{"compound": "aqueous-phase Zn–O bond scission by HF in the Zn(OH)(H2O)2–OGa(OH)2(H2O) cluster model of In-, Ga-, Zn- or Sn-based oxides (IGZO, ITO, etc.)", "system": "pathway with the entering group first bound to the metal, at 1 M etchant with 3 more explicit waters", "method": "ωB97M-V/SMD//B3LYP-D4", "remark": "this method missed its lab check; the metal has fewer neighbors than in many solids, so may react far more easily than its film; the metal may hold too few waters; ωB97M-V's barriers on metals are below measured ones; forms with a further bridge, which can be much lower, were left out", "effective activation Gibbs energy at 25 °C (maximum rise above the lowest preceding minimum, reactants included) [kJ/mol]": 23.4, "common logarithm of the transition-state theory (TST) rate per bond per second in 1 molar etchant at 25 °C": 8.7}
{"compound": "the aqueous cleavage of the Ge-Ge bond of Ge(GeH3)2(OH)-GeH3 (a cluster model of germanium) by F⁻", "system": "3 further explicit waters, etchant at 1 mol/L, direct path with no adduct", "method": "LC-ωPBE-D3(BJ)/SMD//B3LYP-D4", "remark": "this method missed its lab check; ωB97M-V's barriers for Ge and SiGe are far above those from measured etch rates", "effective activation Gibbs energy at 25 °C (maximum rise above the lowest preceding minimum, reactants included) [kJ/mol]": 143.0, "common logarithm of the transition-state theory (TST) rate per bond per second in 1 molar etchant at 25 °C": -12.3}
{"compound": "Si-H cleavage by HF(aq) in Si(OH)2F-H", "system": "microsolvated by 3 extra waters, 1 mol/L etchant, associative route, not the most favorable path found", "method": "DLPNO-CCSD(T)/CBS//B3LYP-D4 plus ωB97M-V/SMD solvation", "remark": "this method missed its lab check", "effective activation Gibbs energy at 25 °C (maximum rise above the lowest preceding minimum, reactants included) [kJ/mol]": 79.6}
{"compound": "Ge–H bond scission by HF(aq) in the GeH2(SiH3)–H cluster model of SiGe", "system": "3 more waters included explicitly, 1 mol dm⁻³ etchant, proceeds directly with no adduct", "method": "ωB97M-V/SMD//B3LYP-D4", "remark": "this method missed its lab check; ωB97M-V's barriers for Ge and SiGe are far above those from measured etch rates", "effective activation Gibbs energy at 25 °C (maximum rise above the lowest preceding minimum, reactants included) [kJ/mol]": 146.3, "common logarithm of the transition-state theory (TST) rate per bond per second in 1 molar etchant at 25 °C": -12.8, "log_10 of the second-order transition-state theory rate constant per bond in M⁻¹ s⁻¹ (25 °C, dilute limit)": -12.8}
{"compound": "hydrolysis of the Si–O bond in the SiO2 cluster model Si(OH)3-OSiH3 by H2O in aqueous solution", "system": "associative reaction in pure water with 2 more waters included explicitly, alternative to the lowest route found", "method": "PBE0-D3(BJ)/SMD//B3LYP-D4", "remark": "this method missed its lab check", "effective activation Gibbs energy at 25 °C (maximum rise above the lowest preceding minimum, reactants included) [kJ/mol]": 91.3}
{"compound": "In-O bond breaking by H2PO4⁻(aq) in In2O3 modeled as an In(OH)2(H2O)-OIn(OH)2(H2O) cluster", "system": "1 M etchant, 3 extra explicit solvent waters, competing path to the lowest found, bond from metal to incoming group forms first", "method": "r2SCAN-D4/SMD//B3LYP-D4", "remark": "this method missed its lab check; rough, as a constrained structure stands in for a saddle; the metal has fewer neighbors than in many solids, so may react far more easily than its film; the metal may hold too few waters; ωB97M-V's barriers on metals are below measured ones; forms with a further bridge, which can be much lower, were left out", "effective activation Gibbs energy at 25 °C (maximum rise above the lowest preceding minimum, reactants included) [kJ/mol]": 45.9}
{"compound": "the aqueous oxidation of the Ge-Si bond of GeH2(SiH3)-SiH3 (a cluster model of SiGe) by H2O2 with HCl", "system": "3 further explicit waters, etchant at 1 mol/L, its parts already together, one-step oxidation", "method": "LC-ωPBE-D3(BJ)/SMD//B3LYP-D4", "remark": "this method missed its lab check; ωB97M-V's barriers for Ge and SiGe are far above those from measured etch rates", "effective activation Gibbs energy at 25 °C (maximum rise above the lowest preceding minimum, reactants included) [kJ/mol]": 163.4, "log10(k_Eyring/s⁻¹) per bond at 25 °C with 1 mol/L pre-associated etchant": -15.8}
{"compound": "aqueous cleavage of the Si-O bond of Si(OH)2(O⁻)-OSiH3 (a cluster model of SiO2 in an alkali) by H3PO4", "system": "microsolvated by 3 extra waters, 1 mol/L etchant, associative route, not the most favorable path found", "method": "ωB97M-V/SMD//B3LYP-D4", "remark": "this method missed its lab check", "effective activation Gibbs energy at 25 °C (maximum rise above the lowest preceding minimum, reactants included) [kJ/mol]": 66.4}
{"compound": "Si–N bond cleavage in Si(NH2)3-NHCH3 (a cluster model of SiCN) by H3PO4 in aqueous solution", "system": "with 3 extra explicit water molecules and 1 M etchant, via an associative route", "method": "PBE0-D3(BJ)/SMD//B3LYP-D4", "remark": "this method missed its lab check; probably overstates the barrier, as another protonated group would leave first; ωB97M-V's Si-N barriers are far below those from measured etch rates", "effective activation Gibbs energy at 25 °C (maximum rise above the lowest preceding minimum, reactants included) [kJ/mol]": 49.8, "common logarithm of the transition-state theory (TST) rate per bond per second in 1 molar etchant at 25 °C": 4.1}
{"compound": "F⁻-induced Si–H bond scission in the SiGe model cluster Si(GeH3)2(OH)–H in water", "system": "microsolvated by 3 extra waters, 1 mol/L etchant, associative route, not the most favorable path found", "method": "ωB97M-V/SMD//B3LYP-D4", "remark": "this method missed its lab check", "effective activation Gibbs energy at 25 °C (maximum rise above the lowest preceding minimum, reactants included) [kJ/mol]": 90.9}
{"compound": "the aqueous cleavage of the Si-Si bond of SiH2(OH)-Si(SiH3)2GeH3 (a cluster model of SiGe) by water", "system": "3 further explicit waters, in pure water, direct path with no adduct", "method": "LC-ωPBE-D3(BJ)/SMD//B3LYP-D4", "remark": "this method missed its lab check", "effective activation Gibbs energy at 25 °C (maximum rise above the lowest preceding minimum, reactants included) [kJ/mol]": 88.9, "log10 of the pseudo-first-order Eyring rate constant per bond in s⁻¹ at 25 °C in pure water": -2.8}
{"compound": "aqueous reaction of HF with Si(NHSiH3)2(OH)–NHSiH3 (a molecular model of silicon nitride) to cleave the Si–N linkage", "system": "with 3 extra explicit water molecules and 1 M etchant, via an associative route", "method": "DLPNO-CCSD(T)/CBS//B3LYP-D4 plus ωB97M-V/SMD solvation", "remark": "this method missed its lab check; ωB97M-V's Si-N barriers are far below those from measured etch rates", "effective activation Gibbs energy at 25 °C (maximum rise above the lowest preceding minimum, reactants included) [kJ/mol]": 52.6, "common logarithm of the transition-state theory (TST) rate per bond per second in 1 molar etchant at 25 °C": 3.6}
{"compound": "Ge–O bond cleavage in Ge(OH)F2-OGe(OH)3 (a cluster model of GeO2) by HF in aqueous solution", "system": "microsolvated by 3 extra waters, 1 mol/L etchant, associative route, not the most favorable path found", "method": "r2SCAN-D4/SMD//B3LYP-D4", "remark": "this method missed its lab check", "effective activation Gibbs energy at 25 °C (maximum rise above the lowest preceding minimum, reactants included) [kJ/mol]": 42.0}
{"compound": "the aqueous cleavage of the Si-O bond of SiF3-OAs(OH)2 (a cluster model of arsenic-doped oxide) by HF", "system": "3 further explicit waters, etchant at 1 mol/L, an alternative to the lowest path found, associative path", "method": "ωB97M-V/C-PCM//B3LYP-D4", "remark": "this method missed its lab check; a structure keeps a stray imaginary mode", "effective activation Gibbs energy at 25 °C (maximum rise above the lowest preceding minimum, reactants included) [kJ/mol]": 46.5}
{"compound": "OH⁻-induced rupture of the Si–H bond of SiH3-H in aqueous media", "system": "with 3 extra explicit water molecules and 1 M etchant, via an associative route", "method": "PBE0-D3(BJ)/SMD//B3LYP-D4", "remark": "this method missed its lab check", "effective activation Gibbs energy at 25 °C (maximum rise above the lowest preceding minimum, reactants included) [kJ/mol]": 63.9, "common logarithm of the transition-state theory (TST) rate per bond per second in 1 molar etchant at 25 °C": 1.6}
{"compound": "the aqueous cleavage of the Si-O bond of Si(OH)3-OSiH3 (a cluster model of SiO2) by HCl", "system": "3 further explicit waters, etchant at 1 mol/L, its parts already together, associative path", "method": "r2SCAN-D4/SMD//B3LYP-D4", "remark": "this method missed its lab check", "effective activation Gibbs energy at 25 °C (maximum rise above the lowest preceding minimum, reactants included) [kJ/mol]": 94.2, "log10(k_Eyring/s⁻¹) per bond at 25 °C with 1 mol/L pre-associated etchant": -3.7}